1. cyclo-CH2CH2CH2CH2CH2CH2CH2CH adsorption structure on Ir(111): rev-vdW-DF2 (remark: this method missed its lab check) formation energy referenced to gas-phase CH4 and H2 5.10 eV
2. MoO(C2H4)Cl3 adsorbed on Mo(110): r2SCAN+rVV10//rev-vdW-DF2 (remark: the same calculation in rev-vdW-DF2 missed its lab check; some starts fell apart, so it may be short-lived) energy of formation from Mo(s), CH4(g), HCl(g), H2O(g) and H2(g) -4.74 eV